{"formula": "single Pd adatom on the Mo(100) surface", "xc": "transition-state theory on PBEsol", "remark": "the same calculation in r2SCAN+rVV10 missed its lab check on barriers; probably depends on the cell's size; the prefactor is assumed, and may be tenfold off", "rate per path of exchange with a surface atom (25 °C) [s⁻¹]": 0.0015, "rate per path of exchange with a surface atom (100 °C) [s⁻¹]": 1.8, "rate per path of exchange with a surface atom (250 °C) [s⁻¹]": 5400, "rate per path of exchange with a surface atom (400 °C) [s⁻¹]": 460000}
{"formula": "single manganese adatom on copper (110) subjected to 3% in-plane biaxial compression", "xc": "transition-state theory on PBEsol with r2SCAN+rVV10's prefactor", "remark": "not checked against measurements; the prefactor is assumed, and may be tenfold off", "rate per path of exchange with a surface atom (25 °C) [s⁻¹]": 6.4e+09, "rate per path of exchange with a surface atom (100 °C) [s⁻¹]": 2e+10, "rate per path of exchange with a surface atom (250 °C) [s⁻¹]": 7.7e+10}
{"formula": "isolated Al adatom on Al(111) with 0.25 ML of Au substituted into the surface layer", "xc": "transition-state theory on RPBE with r2SCAN+rVV10's prefactor", "remark": "not checked against measurements; the added element's arrangement is assumed; the prefactor is assumed, and may be tenfold off; only a scale, as the barrier is under 3 kT", "rate per path of exchange with a surface atom (250 °C) [s⁻¹]": 2.7e+11, "rate per path of exchange with a surface atom (400 °C) [s⁻¹]": 5.1e+11}
{"formula": "single Os adatom on the Ru(10-10) surface", "xc": "transition-state theory on RPBE with PBEsol's prefactor", "remark": "the same calculation in r2SCAN+rVV10 missed its lab check on barriers; functionals disagree on its spin; the slab's magnetism may be an artefact; the prefactor is assumed, and may be tenfold off", "rate per path of exchange with a surface atom (25 °C) [s⁻¹]": 1.4e-13, "rate per path of exchange with a surface atom (100 °C) [s⁻¹]": 1.7e-08, "rate per path of exchange with a surface atom (250 °C) [s⁻¹]": 0.011, "rate per path of exchange with a surface atom (400 °C) [s⁻¹]": 18}
{"formula": "isolated W adatom on Au(111) under 3% biaxial tensile strain", "xc": "transition-state theory on r2SCAN+rVV10", "remark": "not checked against measurements; the adatom is metastable, as it's lower once it enters or rearranges the surface; the prefactor is assumed, and may be tenfold off; only a scale, as the barrier is under 3 kT", "rate per path of exchange with a surface atom (25 °C) [s⁻¹]": 2e+11, "rate per path of exchange with a surface atom (100 °C) [s⁻¹]": 3.5e+11, "rate per path of exchange with a surface atom (250 °C) [s⁻¹]": 6.6e+11, "rate per path of exchange with a surface atom (400 °C) [s⁻¹]": 9.3e+11}